Y3Ge7 (space group #65), (001)-plane biaxial strain: +3.6%, cell clamped out of plane
functional: r2SCAN
⟨dNN⟩: 2.895 Å
shortest center-to-vertex distance in the Ge coordination polyhedron: 2.609 Å
maximum distance from Ge to its first-shell neighbors: 3.160 Å

CdHgZn2S4 (space group #42)
functional: PET-OMat-S (machine-learned potential)
total-energy difference E − E(ordered I-4): 10.02 meV per atom

SrLaVO4 (space group #63)
functional: HSE06
remark: doubtful: it includes the strain energy of another functional's geometry
relative energy E_rel (reference: Cmmm structure): 12.59 meV per atom

SrSe2 (space group #58)
functional: SCAN+rVV10
volume per atom: 32.9 A^3/atom

Ta4Mo3 (space group #139)
functional: revTPSS
N(E) within ~0.2 eV of EF: 0.821 states/eV per atom

In2Ga3As5 (space group #44)
functional: MACE-MPA-0 (machine-learned potential)
G_VRH: 25.13 GPa
Hill Young's modulus EH: 65.51 GPa
isotropic Poisson ratio (VRH): 0.303
empirical-model Hv: 3.795 GPa
isotropic aggregate VP: 4.145 km s⁻¹
transverse sound velocity vt of the polycrystalline aggregate: 2.202 km s⁻¹

Ag3Pd2Sn (space group #5), at p = 2.5 GPa
functional: r2SCAN
N(E) within ~0.2 eV of EF: 0.318 states/eV per atom

Fe3Co2Ni7 (space group C2)
functional: HSE06
net magnetic moment μ: 1.55 μB per atom

C3H3BrN2S3 (space group P21/m), -1.5% biaxial strain in the (001) plane
functional: r2SCAN+rVV10
volume per atom: 15.7 A^3/atom

CrHfF6 (space group #139), ferromagnetic configuration
functional: SCAN+rVV10
remark: doubtful: it includes the strain energy of another functional's geometry
heat of formation: -3.55 eV per atom

AgAlGeS4 (space group #82), under uniaxial strain of +2% in the [001] direction
functional: HSE06
computed minimum direct band gap: 3.421 eV
harmonic mean of the directional hole effective masses: 1.364 m₀
median optical transition energy: 6.903 eV

Ca2LuPt7P3 (space group #119)
functional: SevenNet-l3i5 (machine-learned potential)
volume per atom: 17.7 A^3/atom